Computed values

crystal; space group; system; functional; remark; result; expt.
Li8N2Se; I41md; Fe_Li defect, 4a position with (x, y, z) = (0, 0, 0.42); r²SCAN with HSE06 band edges; -; "zero-phonon transition energy for hole capture by the q = 0 defect 1.62 eV; Franck–Condon shift for hole capture at charge 0 0.60 eV; mean phonon energy E_ph for capture of a hole by the 0 charge state 54 meV; Huang–Rhys factor (lower bound) for hole capture in the 0 charge state 11.2; classical barrier for nonradiative hole capture in charge state 0 0.43 eV; peak emission energy E_em for hole capture at charge 0 (if radiative) 1.02 eV"; -
ordered Sn0.25Ge0.75Te; Pmn21; (010)-oriented surface, Ge-terminated, with SnTe4 beneath; r²SCAN+rVV10; -; outward displacement of the outermost Ge atoms relative to the slab centre -0.45 Å; -
C16H20Cl2FeMnN6O2; P-1; (10-1) surface, ending in 3 H over H; r²SCAN+rVV10; -; surface formation energy 0.16 J m⁻²; -
SrAs; P-62m; O_As defect, 4h site at (1/3, 2/3, 0.21); HSE06; further charges may be stable; "trap level E_t − E_v (1-/1+) 0.21 eV; trap depth E_c − E_t (1-/1+) 0.45 eV"; -
gallium; Cmce; (001)-oriented surface, Ga-terminated, with Ga beneath; r²SCAN; -; electron work function 4.28 eV; Ga (Cmce): work function = 4.2 eV (metallic)
GeSb2Se4; R-3m; (0001)-oriented surface, Se-terminated, with Sb beneath; r²SCAN+rVV10; -; surface formation energy 0.16 J m⁻²; -
MgP2O6; C2/c; interstitial Li, in the growth that favours it most; r²SCAN with HSE06 band edges; further charges may be stable; defect formation energy at the valence band maximum (q = +1) -3.07 eV; -
octalithium silicate; P63cm; (11-20)-oriented surface, O-terminated, with 3 Li (out of Li3O) and Li2O2 beneath; r²SCAN; -; "filled surface-state position with respect to the VB maximum 1.10 eV; energy of the lowest unoccupied surface state below the CBM 1.64 eV; azimuthally averaged tensile surface stress 0.9 N/m"; -